{"formula": "W on the Si site at the (011) twin boundary in C54 TiSi2", "case": "substitution at the Si position 2.0 Å out of the GB plane, 1 solute/1.13 nm², a-axis shortest, c-axis longest", "xc": "r2SCAN meta-GGA", "remark": "not checked against measurements", "E_seg relative to a substitutional site in bulk TiSi2 (negative if bound) [eV]": -0.07}
{"formula": "Cl substituting for Si at the coherent interface of C54 TiSi2(001) with O-terminated α-quartz SiO2(0001)", "case": "substituting on the most compressed Si site, one solute atom per 0.59 nm², matched at 1:1 surface cells, rotated by 0.1°, SiO2 strained by -2.9% and -3.4%, with a the shortest axis and c the longest", "xc": "r2SCAN meta-GGA", "remark": "not checked against measurements; an idealized interface, with no sites tried inside the SiO2; the solute relaxes over 1 Å off that site", "E_seg relative to a substitutional site in bulk TiSi2 (negative if bound) [eV]": -1.61}
{"formula": "B substituting for Si at the coincidence interface of C54 TiSi2(001) with Si-terminated 3C-SiC(111)", "case": "substituting for Si 0.9 Å from the interface plane, one solute atom per 0.59 nm², matched at 3:7 surface cells, rotated by 10.7°, SiC strained by 1.6% and 1%, with a the shortest axis and c the longest", "xc": "r2SCAN meta-GGA", "remark": "not checked against measurements; an idealized interface, with no sites tried inside the SiC", "E_seg relative to a substitutional site in bulk TiSi2 (negative if bound) [eV]": -1.20}
{"formula": "As substituting for Si at the coincidence interface of C54 TiSi2(001) with Ru(0001)", "case": "substituting on the most open Si site, one solute atom per 0.79 nm², matched at 1:3 surface cells, rotated by 29.9°, Ru strained by 2% and 1.4%, with a the shortest axis and c the longest", "xc": "r2SCAN meta-GGA", "remark": "not checked against measurements; an idealized interface, with no sites tried inside the Ru", "E_seg relative to a substitutional site in bulk TiSi2 (negative if bound) [eV]": -0.07}